Simulation summary

1. an adlayer of NH2 on Al-terminated RuAl(100), 1.07 nm² cell: rev-vdW-DF2 (remark: the surface itself rearranges) work function (14.0 per nm²) 3.09 eV, mean Bader charge per adsorbate (14.0 per nm²) -0.81 e
2. an adlayer of OH on Si-terminated hexagonal MoSi2(10-11), 1.07 nm² cell: rev-vdW-DF2 (remark: lies above a mixture of thinner and denser layers in rev-vdW-DF2) work function (5.6 per nm²) 4.08 eV, mean Bader charge per adsorbate (5.6 per nm²) -0.81 e
3. rhodium metal (Rh) [Fm-3m], unsupported (100) film with a thickness of 0.38 nm, made, 2 atomic layers: r2SCAN (remark: this method missed its lab check on elements' work functions; magnetic here, unlike the bulk, perhaps spuriously) work function 4.93 eV
4. Pd on Rh(111) in pseudomorphic registry, 3 monolayers: r²SCAN+rVV10 (remark: the slab's magnetism may be an artefact) work function 5.38 eV, shortest distance from the first layer to substrate Rh 2.73 Å, Bader charge per atom of the first layer -0.02 e, magnitude of the top layer's Hirshfeld spin moment per atom 0.17 μB, top layer's d-band centre relative to the Fermi level -1.97 eV